First-principles data

MACE-MPA-0 (machine-learned potential) run on Zn2PbSn (Pm), +2% biaxial strain in the (001) plane, other dimensions held (remark: doubtful) finished: strain energy = 4.781 meV atom⁻¹, mean in-plane stress (negative in compression) = 1.570 GPa
DFT (PBE) run on SiO2 (Pna21), -1.5% uniaxial strain along [001] finished: strain energy = 0.786 meV atom⁻¹, σ_uniaxial (tensile > 0) = -1.000 GPa
SevenNet-l3i5 (machine-learned potential) run on Y2PtZn (P4/mmm), +0.5% biaxial strain in the (001) plane finished: strain energy = 0.325 meV atom⁻¹, mean in-plane stress (negative in compression) = 0.466 GPa
DFT (PBEsol) run on Cd2SeTe (R3m), +1.5% biaxial strain in the (0001) plane finished: strain energy = 2.969 meV atom⁻¹, mean in-plane stress (negative in compression) = 1.130 GPa
MEAM (force field) run on MnFeCo2 (Imm2, no. 44), -1.2% biaxial strain in the (001) plane finished: strain energy = 3.764 meV atom⁻¹, mean in-plane stress (negative in compression) = -4.499 GPa
DFT-LDA run on ordered Si0.5Ge0.25Sn0.25 (P-4m2, no. 115), +1.5% biaxial strain in the (001) plane finished: strain energy = 3.938 meV atom⁻¹, mean in-plane stress (negative in compression) = 1.750 GPa
DFT (PBEsol) run on LiMg14SbO16 (P4/mmm, no. 123), +1.5% biaxial strain in the (110) plane finished: strain energy = 4.280 meV atom⁻¹, mean in-plane stress (negative in compression) = 4.884 GPa
PET-OMAD-S (machine-learned potential) run on LaY (R3m, no. 160), -1.5% biaxial strain in the (0001) plane finished: strain energy = 2.131 meV atom⁻¹, mean in-plane stress (negative in compression) = -0.712 GPa
DFT (PBE) run on GeSiN2O (Cm), +3% uniaxial strain along [010] (remark: doubtful) finished: strain energy = 7.264 meV atom⁻¹
PET-MAD-S 1.6 (machine-learned potential) run on ordered KCl0.75Br0.25 (Pmmm, no. 47), -1.2% biaxial strain in the (010) plane finished: strain energy = 0.980 meV atom⁻¹, mean in-plane stress (negative in compression) = -0.479 GPa
rev-vdW-DF2 run on Sb2Se2Te, sheet, +1.5% biaxial strain in its plane finished: strain energy = 3.533 meV atom⁻¹, mean in-plane stress (σxx + σyy)/2 (negative in compression) = 1.228 N/m
PET-OMat-S (machine-learned potential) run on zinc-blende InAs, +2.25% shear strain between [001] and [110] finished: strain energy = 1.612 meV atom⁻¹, shear component of the stress tensor = 0.773 GPa